First-principles data

Calculations on a surface C atom (bonded to 3 H, and to C of the adsorbate; 1.4 Å below the adsorbate-free surface's top heavy atom) beside reacted hexafluoroacetylacetone (enol) (turned into C6H5F6O2 (with CH3 from the slab, on Si)) on (101) face of alpha-cristobalite SiO$_{2}$ with 2.4 O-bound trimethylsilyl groups and 2.4 OH groups per square nanometre (coverage 0.61 per nm²) with r2SCAN ΔSCF on r2SCAN+rVV10 geometries (remark: its lab check passed, but had no case like this; one of several forms of this termination; other products may be lower) yield a C 1s binding energy (referenced to the vacuum level of the adsorbate-free surface, calibrated to one measured line) of 289.70 eV.